rev-vdW-DF2 run on CH3F* on Ru(0001) (remark: this method missed its lab check on binding energies) finished: Gibbs free energy change on adsorption (harmonic) at 200 °C and 10 Pa = 0.74 eV, Gibbs free energy change on adsorption (harmonic) at 300 °C and 10 Pa = 0.94 eV, Gibbs free energy change on adsorption (harmonic) at 400 °C and 10 Pa = 1.14 eV
rev-vdW-DF2 run on MoO2Cl2 adsorbed on Mo(111) (remark: this method missed its lab check on binding energies; some starts fell apart, so it may be short-lived) finished: Gibbs free energy change on adsorption (harmonic) at 200 °C and 10 Pa = -4.71 eV, Gibbs free energy change on adsorption (harmonic) at 300 °C and 10 Pa = -4.41 eV, Gibbs free energy change on adsorption (harmonic) at 400 °C and 10 Pa = -4.12 eV
rev-vdW-DF2 run on EtCpH adsorbed on Rh(211), EtCpH: 1-ethylcyclopentadiene (remark: this method missed its lab check on binding energies) finished: Gibbs free energy change on adsorption (harmonic) at 200 °C and 10 Pa = -1.54 eV, Gibbs free energy change on adsorption (harmonic) at 300 °C and 10 Pa = -1.25 eV, Gibbs free energy change on adsorption (harmonic) at 400 °C and 10 Pa = -0.96 eV
optB88-vdW//rev-vdW-DF2 run on AlH2Cl adsorbed on RhAl(110) exposing both Al and Rh atoms (remark: the same calculation in rev-vdW-DF2 missed its lab check on binding energies) finished: Gibbs free energy change on adsorption (harmonic) at 200 °C and 10 Pa = -1.76 eV, Gibbs free energy change on adsorption (harmonic) at 300 °C and 10 Pa = -1.53 eV, Gibbs free energy change on adsorption (harmonic) at 400 °C and 10 Pa = -1.30 eV
rev-vdW-DF2 run on O2 on Si-terminated tetragonal MoSi2(112) (remark: this method missed its lab check on binding energies; the surface itself rearranges; some starts fell apart, so it may be short-lived) finished: Gibbs free energy change on adsorption (harmonic) at 200 °C and 10 Pa = -1.11 eV, Gibbs free energy change on adsorption (harmonic) at 300 °C and 10 Pa = -0.87 eV, Gibbs free energy change on adsorption (harmonic) at 400 °C and 10 Pa = -0.62 eV
RPBE//rev-vdW-DF2 run on CH3CCH* on Ir(111) (remark: the same calculation in rev-vdW-DF2 missed its lab check on binding energies) finished: Gibbs free energy change on adsorption (harmonic) at 200 °C and 10 Pa = -0.75 eV, Gibbs free energy change on adsorption (harmonic) at 300 °C and 10 Pa = -0.48 eV, Gibbs free energy change on adsorption (harmonic) at 400 °C and 10 Pa = -0.21 eV
RPBE//rev-vdW-DF2 run on cyclo[C(CHCH3)CHCHCHCH] adsorbate on the Ni-terminated δ-Ni2Si(100) facet (axes b < a < c) (remark: the same calculation in rev-vdW-DF2 missed its lab check on binding energies) finished: Gibbs free energy change on adsorption (harmonic) at 200 °C and 10 Pa = 0.29 eV, Gibbs free energy change on adsorption (harmonic) at 300 °C and 10 Pa = 0.58 eV, Gibbs free energy change on adsorption (harmonic) at 400 °C and 10 Pa = 0.87 eV
optB88-vdW//rev-vdW-DF2 run on MoI3(ads) on Mo3Si(110) with Si termination (remark: the same calculation in rev-vdW-DF2 missed its lab check on binding energies) finished: Gibbs free energy change on adsorption (harmonic) at 200 °C and 10 Pa = -3.63 eV, Gibbs free energy change on adsorption (harmonic) at 300 °C and 10 Pa = -3.34 eV, Gibbs free energy change on adsorption (harmonic) at 400 °C and 10 Pa = -3.04 eV
RPBE//rev-vdW-DF2 run on AlI3 adsorbed on NiAl(110) exposing both Al and Ni atoms (remark: the same calculation in rev-vdW-DF2 missed its lab check on binding energies) finished: Gibbs free energy change on adsorption (harmonic) at 200 °C and 10 Pa = 0.49 eV, Gibbs free energy change on adsorption (harmonic) at 300 °C and 10 Pa = 0.75 eV, Gibbs free energy change on adsorption (harmonic) at 400 °C and 10 Pa = 1.01 eV
rev-vdW-DF2 run on AlH(N(CH3)2)2 adsorbed on Al-terminated Al3Ta(110) (remark: this method missed its lab check on binding energies) finished: Gibbs free energy change on adsorption (harmonic) at 200 °C and 10 Pa = -1.46 eV, Gibbs free energy change on adsorption (harmonic) at 300 °C and 10 Pa = -1.15 eV, Gibbs free energy change on adsorption (harmonic) at 400 °C and 10 Pa = -0.83 eV
rev-vdW-DF2 run on CH3CHCH2* on Ni(111) (remark: this method missed its lab check on binding energies) finished: Gibbs free energy change on adsorption (harmonic) at 200 °C and 10 Pa = 0.16 eV, Gibbs free energy change on adsorption (harmonic) at 300 °C and 10 Pa = 0.42 eV, Gibbs free energy change on adsorption (harmonic) at 400 °C and 10 Pa = 0.68 eV
r2SCAN+rVV10//rev-vdW-DF2 run on SiI3N(C(CH3)(NCH(CH3)2))(CH(CH3)2) adsorbed on Co/Si-terminated CoSi2(110) (remark: the same calculation in rev-vdW-DF2 missed its lab check on binding energies; a lower, chelated state may have been missed) finished: Gibbs free energy change on adsorption (harmonic) at 200 °C and 10 Pa = 0.55 eV, Gibbs free energy change on adsorption (harmonic) at 300 °C and 10 Pa = 0.85 eV, Gibbs free energy change on adsorption (harmonic) at 400 °C and 10 Pa = 1.16 eV